DFT results

[DFT (r2SCAN)] MoP (space group No. 187): mean Bader charge of Mo = 0.76 e, mean Bader charge of P = -0.76 e
[DFT (r2SCAN)] random bcc Mo0.75Ta0.25 alloy: mean Bader charge of Mo = -0.16 e, mean Bader charge of Ta = 0.47 e
[r2SCAN+rVV10] molybdenum-doped monoclinic ZrO2, S.G. P21/c, cation-site fractions 12.5% Mo and 6.25% compensating vacancies, zero pressure, one Zr26Mo4O64 SQS: mean Bader charge of Mo = 2.82 e, mean Bader charge of Zr = 2.68 e, mean Bader charge of O = -1.26 e
[DFT (r2SCAN)] random bcc Mo0.667Re0.333 alloy: mean Bader charge of Mo = 0.26 e, mean Bader charge of Re = -0.52 e